Computed values

* Cu2Zr2O5 (P-1): DFT (r2SCAN) calculated minimum direct band gap 0.82 eV